Simulation summary

crystal, symmetry, case, method, result
gallium(III) nitride (GaN), -, "interstitial cobalt, charge +1, spin 1, about C3v symmetry", HSE, summed spin population Σρ(Co) 1.83 electrons; summed spin population Σρ(Ga) 0.02 electrons; summed spin population Σρ(N) 0.15 electrons
indium gallium zinc oxide (InGaZnO4), #10, "gallium-site cobalt, Ga and Zn ordered in rows, charge 0, spin 2, about Cs symmetry", r²SCAN on HSE06 geometries, summed spin population Σρ(Co) 3.03 electrons; summed spin population Σρ(Ga) 0.01 electrons; summed spin population Σρ(In) 0.00 electrons; summed spin population Σρ(O) 0.91 electrons; summed spin population Σρ(Zn) 0.04 electrons